Simulation summary

Compound, Symmetry, Case, Functional, Cleaving energy [J m⁻²]
In3Se2S, "Cm, no. 8", "two-dimensional crystal, 2-layer stack", PET-OMAD-S+D3(BJ) (machine-learned potential), 0.51